{"formula": "Na4OBr2", "sg": "I4/mmm", "case": "(001) surface, 7.3 Å film", "xc": "PBE", "calculated Eg [eV]": 2.35}
{"formula": "malayaite (CaSnSiO5)", "case": "Ga_Si defect, on 1 of 4 sublattice sites", "xc": "WC", "remark": "doubtful: it includes the strain energy of another functional's geometry", "substitutional energy [eV]": 5.20}
{"formula": "Sn3S2Se4", "sg": "Cm, no. 8", "xc": "AM05", "remark": "doubtful", "hole effective mass (harmonic mean over directions) [m0]": 0.461}
{"formula": "AlB2-type NbB2", "sg": "P6/mmm, no. 191", "case": "Ti_Nb defect, +1.2% (0001) epitaxial strain, dopant fraction 1/8", "xc": "TPSS", "DOS within ~0.4 eV of EF [states/eV per atom]": 0.306}